First-principles data

short-circuited stack of SrO-terminated SrRuO3(001) bottom electrode, tetragonal P4mm BaTiO3 (001) film and Au(001) top electrode, 17 cation planes ending in TiO2, cubic perovskite SrRuO3 and fcc Au electrodes coherently matched to the film, abrupt single-domain model, P pointing from the top interface toward the bottom by r2SCAN+rVV10 (remark: not checked against measurements) -> out-of-plane strain in the film's middle (relative to the bulk at the same in-plane lattice) -0.2 %, mean out-of-plane polar cation-anion offset in the bulk 0.14 Å